Computed values

compound & space group & case & functional & electron affinity χ [eV] \\
\hline
K$_2$HgCl$_4$ & C2/m & (0 0 1) slab, 20.6 Å film & DFT (LDA) & 3.42 \\